| formula | case | method | remark | activation barrier (from the adsorbed state) [eV] | transition-state energy (relative to the separated reactants) [eV] | reverse barrier (from the adsorbed products) [eV] | overall barrier (largest rise from any state to a later one, desorption included) [eV] |
|---|---|---|---|---|---|---|---|
| amorphous SiO2 surface with an F coverage of 4.1 nm⁻² | ligand transfer F* + AlH(CH3)2 → H* + AlF(CH3)2, which hands H to a top Si atom (originally bonded to 3 O and 1 F), in-plane supercell area: 1.45 nm2 | HSE06-D3(BJ)//r²SCAN+rVV10 | r2SCAN+rVV10 missed its lab check on barriers; a higher saddle may lie on the way; one patch of a glass that a learned potential made; the surface is metastable, as it has a lower form | 0.40 | -0.32 | 0.45 | 0.40 |